Calculated properties

Q: What does WC give for Cs3PSeS2 in Cm (remark: doubtful: it includes the strain energy of another functional's geometry)?
A: The Cs3PS3–Cs3PSe3 mixing energy (R3m endmembers as reference) is 2.619 meV/atom.